Computed values

In2O3 in the amorphous state, reaction In-O + HF → In-F + H-O of one molecule with one In-O bond, at one 2.05 Å bond picked for a low product, with the attacked In bonded to 5 O, and the leaving O to 3 In at angles of 100° and 141° to the bond, in the product | r2SCAN+rVV10 (remark: a learned potential made the glass; other bonds change too; the molecule falls apart with no barrier; the attacked bond doesn't fully break) | In(attacked)–O(leaving) distance: 2.28 angstrom | d(In–F) between the attacked atom and the F from the molecule: 2.13 angstrom | distance of the transferred hydrogen atom from the molecule's fluorine atom: 3.48 angstrom | distance between the leaving-group oxygen and the transferring hydrogen: 1.04 angstrom